Simulation summary

r2SCAN meta-GGA run on AuIrLa3 (Cmcm, orthorhombic), (1 0 0) slab, 8.3 Å film finished: electron work function = 2.77 eV
vdW-DF2 run on FePt (C2/m, monoclinic), (1 0 0) slab, 8.6 Å film finished: electron work function = 5.02 eV
HSEsol run on AlCuMg2 (P6_3/mmc, hexagonal), (11-20) slab, 10.9 Å film finished: electron work function = 4.11 eV
DFT (PBEsol) run on BiNiSe (P2_13, cubic), (0 0 1) slab, 9.2 Å film finished: electron work function = 4.28 eV
r²SCAN+D3(BJ)-ATM run on Ag6Al (C2/m), (001) surface, 12.6 Å film finished: electron work function = 4.04 eV
vdW-DF3-opt1 run on GeNb5 (Cmmm, orthorhombic), (0 1 0) slab, 13.5 Å film finished: electron work function = 4.98 eV
r²SCAN+SOC run on Zr2S3 (R-3), (11-20) surface, 6.1 Å film finished: electron work function = 4.36 eV
MVS run on TiVAl2 (I4/mmm), (100) surface, 11.6 Å film finished: electron work function = 4.33 eV